First-principles data

1. monoclinic Na₃Mn₂SbO₆ (C2/m, No. 12), Pb atom occupying a Mn lattice site (PbMn), substituted fraction x = 1/6: DFT-PBEsol M_tot per cell 5 Bohr magnetons, largest atomic spin magnetic moment 4.254 Bohr magnetons
2. trigonal MgCdZn₄O₆ (P3, No. 143), neutral Zn vacancy (VZn) (site 2 of 2), 36-atom simulation cell: DFT-r2SCAN M_tot per cell 2 Bohr magnetons, largest atomic spin magnetic moment 0.329 Bohr magnetons
3. orthorhombic AgNCO (Cmcm, No. 63), Cr atom occupying an Ag lattice site (CrAg), 12.5% Cr doping: mTASK M_tot per cell 5 Bohr magnetons, largest atomic spin magnetic moment 4.254 Bohr magnetons
4. rhombohedral CsTlCl₂ (R3m, No. 160), Cd atom occupying a Tl lattice site (CdTl), 25% Cd doping: DFT (LDA) M_tot per cell 1 Bohr magnetons, largest atomic spin magnetic moment 0.229 Bohr magnetons
5. rhombohedral Al₆BP₇ (R3m, No. 160), Se atom occupying a P lattice site (SeP) (site 4 of 7), substituted fraction x = 1/21: DFT-PBEsol (remark: doubtful) M_tot per cell 0.381 Bohr magnetons, largest atomic spin magnetic moment 0.008 Bohr magnetons
6. tetragonal Cs₄RhO₄ (I4/m, No. 87), F atom occupying an O lattice site (FO), substituted fraction x = 1/16: optPBE-vdW (remark: not the ground state; doubtful) M_tot per cell 2.999 Bohr magnetons, largest atomic spin magnetic moment 1.550 Bohr magnetons
7. cristobalite-type germanium oxide (P4₁2₁2, No. 92), Ga atom occupying a Ge lattice site (GaGe), substituted fraction x = 1/8: DFT-PBEsol M_tot per cell 1 Bohr magnetons, largest atomic spin magnetic moment 0.154 Bohr magnetons
8. monoclinic VB₂F₈ (C2/m, No. 12), O atom occupying a F lattice site (O_F) (site 3 of 3), 12.5% O doping: rMS-RPBEl M_tot per cell 2 Bohr magnetons, largest atomic spin magnetic moment 1.946 Bohr magnetons